[r2SCAN meta-GGA] TiSi2 (Fddd, orthorhombic), self-supporting film (orientation (001), thickness 2.98 nm), axes chosen so that a < b < c, 14-atomic-layer slab, ordered hydrogen overlayer on the upper surface, coverage 5.1 atoms nm⁻², 300 K, current in the [1-10] direction (remark: not checked against measurements): ballistic conductance per width (Fermi level shifted by -0.2 eV) = 19.7 G₀/nm, ballistic conductance per width (Fermi level shifted by -0.1 eV) = 18.6 G₀/nm, ballistic conductance per width (Fermi level shifted by +0.1 eV) = 16.9 G₀/nm, ballistic conductance per width (Fermi level shifted by +0.2 eV) = 17.4 G₀/nm
[PBEsol on rescaled r²SCAN geometries] Re (P6_3/mmc, hexagonal), self-supporting film (orientation (0001), thickness 2.23 nm), conduction along [11-20] at 300 K, 10 atomic planes thick (remark: not checked against measurements): ballistic conductance per width = 31.1 G₀/nm, ballistic conductance per cross-sectional area = 1.08 ×10¹⁵ S/m², ratio to the bulk's ballistic conductance per area = 0.938, ratio to the bulk's conductivity (at the same constant relaxation time) = 0.942
[RPBE on rescaled r²SCAN geometries] Al2Sc (Fd-3m), free-standing 0.62 nm thick (110) film, 5 atomic layers, both faces Al-terminated, 300 K, current along [001] (remark: not checked against measurements; functionals differ widely on its moments): ballistic conductance per width = 5.68 G₀/nm, ballistic conductance per cross-sectional area = 0.698 ×10¹⁵ S/m², ratio to the bulk's ballistic conductance per area = 1.33, ratio to the bulk's conductivity (at the same constant relaxation time) = 1.11
[r2SCAN meta-GGA] OsSi (Pm-3m, cubic), self-supporting film (orientation (111), thickness 0.42 nm), 5 atomic planes, both outermost planes Si, [10-1] transport at 300 K (remark: not checked against measurements): ballistic conductance per width = 4.79 G₀/nm, ballistic conductance per cross-sectional area = 0.875 ×10¹⁵ S/m², ratio to the bulk's ballistic conductance per area = 1.92, ratio to the bulk's conductivity (at the same constant relaxation time) = 1.05
[PBEsol + non-self-consistent spin-orbit coupling on rescaled r²SCAN geometries] TaP (I4_1md, tetragonal), self-supporting film (orientation (100), thickness 1.83 nm), conduction along [010] at 300 K, 11 atomic planes thick (remark: not checked against measurements; functionals differ widely on its moments): ballistic conductance per width = 3.95 G₀/nm, ballistic conductance per cross-sectional area = 0.168 ×10¹⁵ S/m², ratio to the bulk's ballistic conductance per area = 4.71, ratio to the bulk's conductivity (at the same constant relaxation time) = 2.60
[PBEsol on rescaled r²SCAN geometries] AlOs (Pm-3m, cubic), self-supporting film (orientation (110), thickness 2.97 nm), conduction along [1-10] at 300 K, 14 atomic planes thick (remark: not checked against measurements): ballistic conductance per width (Fermi level shifted by -0.2 eV) = 38.8 G₀/nm, ballistic conductance per width (Fermi level shifted by -0.1 eV) = 38.2 G₀/nm, ballistic conductance per width (Fermi level shifted by +0.1 eV) = 35.9 G₀/nm, ballistic conductance per width (Fermi level shifted by +0.2 eV) = 33.1 G₀/nm
[r2SCAN meta-GGA] Pt2Si (I4/mmm), free-standing 1.32 nm thick (101) film, 12 atomic layers, both faces Pt-terminated and cut 0.82 Å above the next Si layer, 300 K, current along [010] (remark: not checked against measurements): ballistic conductance per width = 6.96 G₀/nm, ballistic conductance per cross-sectional area = 0.410 ×10¹⁵ S/m², ratio to the bulk's ballistic conductance per area = 0.824, ratio to the bulk's conductivity (at the same constant relaxation time) = 0.618
[RPBE on rescaled r²SCAN geometries] Al3Os2 (I4/mmm, tetragonal), self-supporting film (orientation (001), thickness 1.42 nm), [010] transport at 300 K, 10 atomic layers, two Al-terminated surfaces with an as-cut outer Al–Os interlayer distance of 1.26 Å (remark: not checked against measurements): ballistic conductance per width (Fermi level shifted by -0.2 eV) = 12.3 G₀/nm, ballistic conductance per width (Fermi level shifted by -0.1 eV) = 10.3 G₀/nm, ballistic conductance per width (Fermi level shifted by +0.1 eV) = 8.43 G₀/nm, ballistic conductance per width (Fermi level shifted by +0.2 eV) = 7.89 G₀/nm
[r2SCAN meta-GGA] Al2Cu (I4/mcm, tetragonal), self-supporting film (orientation (101), thickness 0.75 nm), conduction along [010] at 300 K, slab of 12 atomic layers cleaved to leave Al 0.34 Å above the underlying Cu plane on each face, ordered array of 4.3 Cl adatoms per nm² on the upper face (remark: not checked against measurements): ballistic conductance per width = 6.36 G₀/nm, ballistic conductance per cross-sectional area = 0.658 ×10¹⁵ S/m², ratio to the bulk's ballistic conductance per area = 0.709, ratio to the bulk's conductivity (at the same constant relaxation time) = 0.364, ratio to the clean film's ballistic conductance (along the same crystal direction) = 0.980
[PBEsol on rescaled r²SCAN geometries] Al2Au (Fm-3m, cubic), self-supporting film (orientation (111), thickness 0.69 nm), [1-21] transport at 300 K, 6 atomic layers, two Al-terminated surfaces with an as-cut outer Al–Au interlayer distance of 0.87 Å (remark: not checked against measurements): ballistic conductance per width = 7.43 G₀/nm, ballistic conductance per cross-sectional area = 0.831 ×10¹⁵ S/m², ratio to the bulk's ballistic conductance per area = 1.11, ratio to the bulk's conductivity (at the same constant relaxation time) = 0.766
[RPBE on rescaled PBEsol geometries] Ni (Fm-3m, cubic), self-supporting film (orientation (111), thickness 1.8 nm), conduction along [10-1] at 300 K, 9 atomic planes thick (remark: not checked against measurements): ballistic conductance per width (Fermi level shifted by -0.2 eV) = 35.8 G₀/nm, ballistic conductance per width (Fermi level shifted by -0.1 eV) = 36.6 G₀/nm, ballistic conductance per width (Fermi level shifted by +0.1 eV) = 37.7 G₀/nm, ballistic conductance per width (Fermi level shifted by +0.2 eV) = 34.2 G₀/nm
[PBEsol on rescaled r²SCAN geometries] TaC (Fm-3m, cubic), self-supporting film (orientation (100), thickness 2.23 nm), conduction along [011] at 300 K, 10 atomic planes thick (remark: not checked against measurements): ballistic conductance per width = 29.0 G₀/nm, ballistic conductance per cross-sectional area = 1.01 ×10¹⁵ S/m², ratio to the bulk's ballistic conductance per area = 0.934, ratio to the bulk's conductivity (at the same constant relaxation time) = 0.852
[r2SCAN meta-GGA] PdSi (Pnma, orthorhombic), self-supporting film (orientation (010), thickness 0.17 nm), 1 monolayer, 300 K, transport along [001] (remark: not checked against measurements; as cut, the layer is separate chains rather than a bonded sheet; partly reconstructed from the ideal cut): ballistic conductance per width (Fermi level shifted by -0.2 eV) = 2.51 G₀/nm, ballistic conductance per width (Fermi level shifted by -0.1 eV) = 2.25 G₀/nm, ballistic conductance per width (Fermi level shifted by +0.1 eV) = 1.05 G₀/nm, ballistic conductance per width (Fermi level shifted by +0.2 eV) = 0.831 G₀/nm
[r2SCAN meta-GGA] Os (P6_3/mmc, hexagonal), self-supporting film (orientation (0001), thickness 1.08 nm), 5 atomic layers thick, top surface covered by an ordered hydrogen overlayer at 7.7 atoms nm⁻², T = 300 K, current ∥ [1-100] (remark: not checked against measurements): ballistic conductance per width = 20.0 G₀/nm, ballistic conductance per cross-sectional area = 1.43 ×10¹⁵ S/m², ratio to the bulk's ballistic conductance per area = 1.28, ratio to the bulk's conductivity (at the same constant relaxation time) = 0.908, ratio to the clean film's ballistic conductance (along the same crystal direction) = 0.921
[RPBE on rescaled r²SCAN geometries] NbP (I4_1md, tetragonal), self-supporting film (orientation (100), thickness 0.67 nm), 4 atomic layers thick, top surface covered by an ordered oxygen overlayer at 2.6 atoms nm⁻², T = 300 K, current ∥ [001] (remark: not checked against measurements; functionals differ widely on its moments): ballistic conductance per width = 1.93 G₀/nm, ballistic conductance per cross-sectional area = 0.222 ×10¹⁵ S/m², ratio to the bulk's ballistic conductance per area = 8.43, ratio to the bulk's conductivity (at the same constant relaxation time) = 6.51, ratio to the clean film's ballistic conductance (along the same crystal direction) = 0.811